First-principles data

At the hybrid DFT (HSE06) level, V_O near the a-Al2O3/a-SiO2 interface (2.6 angstroms inside the Al2O3 (amorphous) from interface 1) (remark: one site in one model; a nearby site is lower; a lower state of another sort isn't counted; a lower structure may be missing; this method missed its lab check) shows an Et − Ev (+2/+1), a-Al2O3 of 2.83 eV.